Simulation summary

Ti<sub>3</sub>Hf<sub>3</sub>Ge<sub>2</sub>Si (P31m), neutral hafnium-on-titanium antisite defect (Hf<sub>Ti</sub>), cell size N<sub>atoms</sub> = 27 by HSE06 → density of states within about 0.4 eV of the Fermi level 0.404 states/eV per atom
Sr5MgZn2 (Fmmm), Ba substituting for Sr (9-fold site), 1 in 20 by BEEF-vdW → density of states within about 0.4 eV of the Fermi level 1.140 states/eV per atom
PtHf<sub>2</sub>Si<sub>2</sub> (P4/mbm) by r²SCAN → density of states within about 0.4 eV of the Fermi level 0.345 states/eV per atom
ZrSc<sub>6</sub>Se<sub>8</sub> (I4/mmm), tellurium substitutional on selenium (Te<sub>Se</sub>) (6-fold site), 1 of 16 replaced by r²SCAN → density of states within about 0.4 eV of the Fermi level 0.555 states/eV per atom